amorphous InGaZnO4, O atom (bonded to 1 In, 2 Ga and 1 Zn; 2.76 Å from the defect) at an O vacancy (charge +2; the missing O was bonded to 2 In and 1 Zn; nearest metals Zn at 2.1 Å, In at 2.2 Å, In at 2.4 Å, Ga at 3.1 Å and Ga at 3.4 Å); r2SCAN (remark: not checked against measurements; a learned potential made the glass; without the cell's charged background, about 0.2 eV higher per unit of positive charge; with the core hole its sign may differ); initial-state O 1s binding energy relative to the average for oxygen in the defect-free film: 0.47 eV; initial-state chemical shift of the O 1s XPS binding energy from the same atom's defect-free value: 0.15 eV